Computed values

Q: What does B2GP-PLYP-D3(BJ)//ωB97X-D3(BJ) give for the gas-phase dissociation Rh(CO)(PMe3) → Rh(PMe3) + CO (remark: not checked against measurements)?
A: The 0 K bond dissociation energy is 1.90 eV.

Q: What does PBE0-D3(BJ)//ωB97X-D3(BJ) give for the gas-phase dissociation GaMePh → GaPh + CH3 (remark: not checked against measurements)?
A: The 0 K bond dissociation energy is 1.44 eV.

Task: estimate the B2GP-PLYP-D3(BJ)//ωB97X-D3(BJ) result for the gas-phase dissociation TiHCl → TiH + Cl (remark: not checked against measurements).
Answer: 0 K bond dissociation energy 4.92 eV

Q: What does B2GP-PLYP-D3(BJ)//ωB97X-D3(BJ) give for the gas-phase dissociation InH2(OSiMe3) → InH(OSiMe3) + H (remark: not checked against measurements)?
A: The 0 K bond dissociation energy is 2.82 eV.

Q: What does PBE0-D3(BJ)//ωB97X-D3(BJ) give for the dissociation of NHCl into NH and Cl in the gas phase (remark: not checked against measurements)?
A: The 0 K bond dissociation energy is 2.75 eV.

Q: What does ωB97M-V//ωB97X-D3(BJ) give for the gas-phase dissociation Ru(EtCp)Me → Ru(EtCp) + CH3 (remark: not checked against measurements)?
A: The 0 K bond dissociation energy is 2.97 eV.

Task: estimate the r2SCAN-D4//ωB97X-D3(BJ) result for the gas-phase dissociation GaMe2(nPr) → GaMe(nPr) + CH3 (remark: not checked against measurements).
Answer: 0 K bond dissociation energy 2.98 eV

Q: What does ωB97M-V//ωB97X-D3(BJ) give for the gas-phase dissociation MoEtCl4 → MoCl4 + C2H5 (remark: not checked against measurements)?
A: The 0 K bond dissociation energy is 0.88 eV.

Q: What does ωB97M-V//ωB97X-D3(BJ) give for the gas-phase dissociation GaMe3(PH3) → GaMe2(PH3) + CH3 (remark: not checked against measurements)?
A: The 0 K bond dissociation energy is 3.27 eV.

Q: What does CCSD(T)//ωB97X-D3(BJ) give for the dissociation of CFCl2Br into CFCl2 and Br in the gas phase (remark: not checked against measurements)?
A: The 0 K bond dissociation energy is 2.51 eV.

Task: estimate the B2GP-PLYP-D3(BJ)//ωB97X-D3(BJ) result for the gas-phase dissociation InH(NMe2) → InH + NMe2 (remark: not checked against measurements).
Answer: 0 K bond dissociation energy 1.12 eV

Q: What does CCSD(T)//ωB97X-D3(BJ) give for the gas-phase dissociation SiH2(NMe2)2 → SiH(NMe2)2 + H (remark: not checked against measurements)?
A: The 0 K bond dissociation energy is 3.93 eV.

Q: What does PBE0-D3(BJ)//ωB97X-D3(BJ) give for the gas-phase dissociation ZnEt2(SMe2) → ZnEt2 + Me2S (remark: not checked against measurements)?
A: The 0 K bond dissociation energy is 0.31 eV.

Q: What does ωB97M-V//ωB97X-D3(BJ) give for the dissociation of RuClBr3 into RuBr3 and Cl in the gas phase (remark: not checked against measurements)?
A: The 0 K bond dissociation energy is 2.46 eV.

Task: estimate the ωB97M-V//ωB97X-D3(BJ) result for the gas-phase dissociation CoMe(CO) → Co(CO) + CH3 (remark: not checked against measurements; spin-contaminated).
Answer: 0 K bond dissociation energy 2.81 eV

Task: estimate the B2GP-PLYP-D3(BJ)//ωB97X-D3(BJ) result for the reaction Mo(C2H4)(CO)3(g) → Mo(CO)3(g) + C2H4(g) (remark: not checked against measurements).
Answer: 0 K bond dissociation energy 1.34 eV